Computed values

Ga1 In1 O4 Zn1 (P2/m), Zn-on-In antisite, Ga and Zn ordered in rows, charge 0, spin 1/2, on the In site with 6 O at a mean 2.19 Å, about C2h symmetry, nucleus: O with 2 Zn at 2.00 to 2.04 Å and 2 In at 2.18 Å, with the most spin, mean of 4 alike by hybrid DFT (HSE06) → p-projected spin magnetization within the atom's PAW sphere 0.170 electrons
dissociation of adsorbed CCH₂CH₂C into adsorbed CCH₂CHC and H on Ir(111) by harmonic transition-state theory on rev-vdW-DF2 (remark: this method missed its lab check on barriers) → base-10 logarithm of the forward reaction rate constant in s⁻¹ at 200 °C 3.7, base-10 logarithm of the forward reaction rate constant in s⁻¹ at 300 °C 5.4, base-10 logarithm of the forward reaction rate constant in s⁻¹ at 400 °C 6.5, log10(k_rev/s⁻¹) at 300 °C, per site at unit coverages 6.8
aqueous-phase breaking of the Si-H bond of SiF₃-H by the F⁻ ion, 3 additional explicit H₂O, etchant at 1 mol L⁻¹, alternative pathway (associative) rather than the lowest found by LC-ωPBE-D3(BJ)/SMD//B3LYP-D4 (remark: this method missed its lab check; rough, as a constrained structure stands in for a saddle) → ΔG‡(25 °C, largest rise from reactants or any earlier minimum) 75.7 kJ mol⁻¹
reaction Rh(C₂H₅)Cl₂* + H* → RhCl₂* + C₂H₆* on the Al/Rh-terminated RhAl(110) surface by rev-vdW-DF2 → Rh–C distance in the transition state, breaking bond 2.21 Å, length of the forming C-H bond in the transition state 1.60 Å, ν_imag of the transition state (magnitude, slab frozen) 850 cm⁻¹, transition-state net Bader charge of the adsorbate -1.31 e, ZPE difference between transition state and initial state -0.02 eV
W(C₆H₆)(CO)₃(s), crystal of discrete molecules packed in P21/m, 2 f.u. in the primitive cell by rev-vdW-DF2 → ρ_calc 2.640 g/cm3, lattice repeat distance along the unique axis 10.982 Å, Γ-point frequency of the lowest optical branch 23 cm⁻¹
gas-phase dissociation AlCl3(NCMe) → AlCl3 + MeCN, NCMe: acetonitrile by PBE0-D3(BJ)//ωB97X-D3(BJ) (remark: not checked against measurements) → BDE at 0 K 1.26 eV
short-circuited metal-ferroelectric-metal capacitor of P4mm BaTiO₃(001) with SrO-terminated SrRuO₃(001) as the metal, 17 cation planes thick, ending in TiO2, at -1% biaxial strain, cubic perovskite SrRuO3 strained to fit the film, abrupt single-domain model, at the interface that the polarization points toward by r2SCAN+rVV10 (remark: not checked against measurements) → d(outermost film cations–first electrode plane) 1.88 Å, first-layer buckling of the electrode 0.10 Å, area-normalized Bader charge of the adjacent half-electrode 0.80 e/nm², mean O Bader charge (outermost O sites of the film) -1.31 e, maximum protrusion of film oxygen beyond the film's outermost cations -0.08 Å
hexagonal GaN, Sb on the N site, total magnetization (μB): 1 for q = +3, 2 for q = +2 by DD-r2SCAN (remark: the spin is unsure; one vibration describes it poorly; such values missed their lab check) → Huang–Rhys factor S for relaxation in charge state +3 from the geometry of charge state +2 19, effective mode energy in charge state +3, one-dimensional +3/+2 configuration coordinate 27 meV, Huang–Rhys factor S for relaxation in charge state +2 from the geometry of charge state +3 65, effective mode energy in charge state +2, one-dimensional +3/+2 configuration coordinate 30 meV, emission linewidth at 0 K for electron capture by the +3 charge state 0.42 eV
HF adsorbed on hydroxylated α-Al2O3(0001), with 15.3 bridging OH per nm², coverage 0.73 per nm², intact by r2SCAN+rVV10 → E_def,surf 0.12 eV, ΔE_def of the adsorbate 0.24 eV, interaction energy between the deformed adsorbate and the deformed surface -1.31 eV, nonlocal correlation contribution to the adsorption energy (dispersion) -0.08 eV, ΔZPVE upon adsorption 0.07 eV, highest harmonic vibrational frequency of the adsorbate 2282 cm⁻¹
Zr(NMe2)4 adsorbed on 4H-SiC(0001), with one OH on each top Si atom, coverage 1.02 per nm², reacted: ZrC8H26N4 (with H2 from the surface, on O) by RPBE-D3//r2SCAN+rVV10 (remark: not checked against measurements; an idealized termination; other products may be lower) → reactive chemisorption energy, gas-phase reference (negative = exothermic) -2.45 eV
monoclinic (P21/c) Hf0.5Zr0.5O2 with Nb on 6.25% of the cation sites and N on 3.12% of the anion sites, stress-free, one quasi-random Hf15Zr15Nb2O62N2 cell by r2SCAN+rVV10 → mean net Bader charge of Nb 2.78 e, mean net Bader charge of Hf 2.72 e, mean net Bader charge of Zr 2.68 e, mean net Bader charge of O -1.34 e, mean net Bader charge of N -1.61 e
Ba1 P1 Pt1 (P2₁3), r2SCAN-relaxed structure by HSE06 + Boltzmann transport with a constant mean free path (remark: not checked against measurements) → transverse orbital magnetoresistance ratio averaged over three axes for field times mean free path of 100 T nm 2.6 %, transverse orbital magnetoresistance ratio averaged over three axes for field times mean free path of 1000 T nm 150 %, orbital Δρ/ρ (B ∥ I, three-axis average, Bℓ = 100 T nm) 0.75 %, orbital Δρ/ρ (B ∥ I, three-axis average, Bℓ = 1000 T nm) 9.4 %
one H atom on free-standing graphene with a single C vacancy by rev-vdW-DF2 on r2SCAN+rVV10 geometries (remark: r2SCAN+rVV10 missed the one such barrier measured; partly strain, at r2SCAN+rVV10's lattice constant) → energy at the permeation saddle point (free-atom limit taken as zero) -3.85 eV, energy relative to ½ H2 (at the transition state for passing through) -1.43 eV, energy relative to an adatom on the pristine sheet (at the transition state for passing through) -2.90 eV
Si4O5N2 on Si(001), O atom (bonded to 2 Si at 1.59 to 1.63 Å with an angle of 154°; 2.6 Å from the defect's centre; 0.4 Å into the amorphous Si4O5N2 from the interface) at interstitial H (charge +1; 1.0 Å into the Si from the interface) in a stack by r2SCAN ΔSCF on HSE06 geometries (remark: atoms' shifts narrowly missed their lab check; one small model of the interface) → O 1s BE shift vs. the same atom without the defect 0.89 eV
reaction Rh(C2H4)2Cp(g) + 3/2 SiH2Cl2(g) → RhSi(s) + CpH(g) + 1/2 SiCl2(g) + 2 C2H4(g) + 2 HCl(g) by optB88-vdW//rev-vdW-DF2 (remark: this method missed its lab check, putting depositions too far uphill) → electronic contribution to the reaction energy 0.96 eV, Gibbs reaction energy at 200 °C, all gases at 1 bar each -1.21 eV, Gibbs reaction energy at 300 °C, all gases at 1 bar each -1.64 eV, Gibbs reaction energy at 400 °C, all gases at 1 bar each -2.06 eV
alpha-BeO, Co on the Be site by hybrid DFT (HSE06) (remark: this method missed its lab check) → highest stable charge q 1 e, lowest stable charge state -3 e
the reaction Mo((CH3)3CN)2(N(CH3)2)(NH)* → Mo((CH3)3CN)2(N(CH3)2)N* + H* on Mo/N-terminated β-Mo2N(001) by harmonic transition-state theory on optB88-vdW//rev-vdW-DF2 (remark: the same calculation in rev-vdW-DF2 missed its lab check on barriers; the program warned about an electronic state) → base-10 logarithm of the forward reaction rate constant in s⁻¹ at 200 °C 1.2, base-10 logarithm of the forward reaction rate constant in s⁻¹ at 300 °C 3.3, base-10 logarithm of the forward reaction rate constant in s⁻¹ at 400 °C 4.7, log10(k_rev/s⁻¹) at 300 °C, per site at unit coverages 3.1
perovskite-structured PbTiO₃, biaxially strained (001) film, ε = -1%, space group P4mm by r2SCAN+rVV10 (remark: not checked against measurements; functionals give different space groups) → strain energy relative to the unstrained cell 23.5 meV per formula unit, average in-plane normal stress (positive in tension) 3.5 GPa
perfect crystal of bcc Mo, tension normal to (321) at 0 K, lateral lattice fixed, no shear, smallest cell so no slip is possible, tensile stress positive by DFT (r2SCAN) → tensile stress at 18% strain 39.8 GPa, tensile stress at 21% strain 41.8 GPa, tensile stress at 24% strain 43.2 GPa, tensile stress at 27% strain 44.0 GPa, tensile stress at 30% strain 44.4 GPa, tensile stress at 33% strain 44.6 GPa
pair of neutral V and Kr atoms in vacuum, lowest-lying state found, classical elastic scattering, repulsive part of the interaction, vs. relative kinetic energy by scalar-relativistic MP2 (remark: not checked against measurements; less sure, as one determinant describes the pair poorly) → σm at 100 eV 4.10 Å², σm at 300 eV 2.46 Å², σm at 1000 eV 1.26 Å²
monoclinic (P21/c) HfO2 with Nb on 12.5% of the cation sites and N on 6.25% of the anion sites, stress-free, one quasi-random Hf28Nb4O60N4 cell by DFT (r2SCAN) (remark: not checked against measurements) → minimum pseudocubic lattice parameter 5.097 Å, second-longest pseudocubic lattice parameter 5.161 Å, longest pseudocubic lattice constant 5.291 Å
diamond cubic Si (Fd-3m), complex of a native Si interstitial and Sn on a lattice site, total magnetization (μB): 0 for q = +2, 1 for q = +1 by DFT (r2SCAN) (remark: one charge is never the lowest (negative U); such energies were too low in their lab check) → E_abs for electron photoemission to the conduction band from q = +1 (vertical) 0.59 eV, vertical PL energy, valence band hole captured by the defect at q = +1 0.18 eV
polar orthorhombic (Pca21) HfO2 with Y on 12.5% of the cation sites and compensating vacancies on 3.12% of the O sites, with the dopants filling adjacent cation planes in turn, normal to the polar phase's a axis, stress-free, Hf28Y4O62 cell by r2SCAN+rVV10 → volume per cation site 33.81 Å3, mean displacement of the anions along the polar axis from the cubic fluorite positions 0.241 Å
Ge-Ge bond cleavage by F⁻ in the germanium cluster model Ge(OH)₃-GeH₃ in water, 3 extra explicit H2O, [etchant] = 1 M, associative pathway by PBE0-D3(BJ)/SMD//B3LYP-D4 (remark: this method missed its lab check; in ωB97M-V/SMD it lies below a neighboring minimum, so is no barrier from that side) → first transition-state free energy referenced to the reactants at infinite separation (germanium–fluorine bond formation, 25 °C) 38.9 kJ mol⁻¹
Ni(acac)2 adsorbed on Al/Ni-terminated NiAl(110) precovered with 21.9 Ni per nm², 1.64 nm² cell, acac: acetylacetonate by optB88-vdW//rev-vdW-DF2 (remark: the same calculation in rev-vdW-DF2 missed its lab check on clean surfaces; the program warned about an electronic state; it binds differently on the clean surface) → change in E_ads with respect to the pristine surface (positive = less strongly bound) -1.25 eV
an isolated pair of neutral F and Xe atoms, lowest electronic state found, head-on collision, by centre-of-mass energy by scalar-relativistic r2SCAN (remark: not checked against measurements) → distance of closest approach r0 at E = 1 eV 1.801 Å, distance of closest approach r0 at E = 3 eV 1.643 Å, distance of closest approach r0 at E = 10 eV 1.417 Å, distance of closest approach r0 at E = 30 eV 1.196 Å, distance of closest approach r0 at E = 100 eV 0.955 Å, distance of closest approach r0 at E = 300 eV 0.724 Å
substrate-free 1L 2H-MoTe₂ containing an intralayer O interstitial by hybrid DFT (HSE06) (remark: the defect holds the carrier little better than the perfect sheet does; such values missed their lab check) → (-1/0) CTL above the VBM 1.58 eV, (-1/0) CTL below the CBM -0.02 eV, (0/-1) charge transition level relative to the vacuum level -3.63 eV
OH-terminated a-MoO₃ (4.1 OH/nm²) as a model for molybdenum native oxide, tetrakis(dimethylamido)hafnium adsorbed on a full inhibitor layer of butanethiol (bound by BuSH + OH* → C4H9S* + H2O; 4.1 per nm²), less one molecule per cell,, slab cell with a surface area of 1.46 nm² by transition-state theory on HSE06-D3(BJ)//r2SCAN+rVV10 (remark: not checked against measurements; one patch of a glass that a learned potential made; with estimated vibrations) → Arrhenius activation energy for molecular desorption (250 °C) 0.66 eV, log10 of the molecular desorption rate constant in s⁻¹ at 150 °C 11.2, log10 of the molecular desorption rate constant in s⁻¹ at 250 °C 12.7
[Mn(C₅H₇O₂)(H₂O)₄]⁺ in aqueous solution, octahedral, sextet, ligand bound by 2 carbonyl O; ligand, in any protonation state: acetylacetonate by B3LYP-D4/C-PCM with no outer waters → bond length from Mn to the ligand's carbonyl O 2.107 Å, min. Mn–water bond length 2.237 Å, length of the longest manganese–water bond 2.267 Å
δ-Ni₂Al₃ by RPBE//rev-vdW-DF2 (remark: not checked against measurements) → ΔGf(200 °C), harmonic approximation -0.575 eV per atom, ΔGf(300 °C), harmonic approximation -0.571 eV per atom, ΔGf(400 °C), harmonic approximation -0.567 eV per atom
CF₃COOH on unpassivated C54-TiSi₂(001), not dissociated, surface concentration 0.64E14 cm-2 by r2SCAN+rVV10 (remark: the thin slab distorts; the surface is metastable, as it has a lower form) → shortest O_ads–Ti_surf bond distance 2.19 Å, shortest C_ads–Si_surf bond distance 2.00 Å, shortest O_ads–Si_surf bond distance 1.84 Å, maximum adsorption-induced C–O bond length change 0.210 Å, maximum adsorption-induced C–C bond length change -0.020 Å, maximum adsorption-induced C–F bond length change 0.014 Å
polar orthorhombic (Pca21) Hf₀.₅Zr₀.₅O₂ with Al on 6.25% of the cation sites and compensating vacancies on 1.56% of the O sites, (111) thin film, in-plane biaxial strain -1%, one Hf₁₅Zr₁₅Al₂O₆₃ quasirandom supercell, homogeneous ferroelectric switching with the path passing through the tetragonal polymorph by r2SCAN+rVV10 (remark: the tetragonal structure is distorted) → average anion displacement during polarization switching, measured against the cations 0.459 Å, effective charge per anion over the polarisation reversal path -1.96 e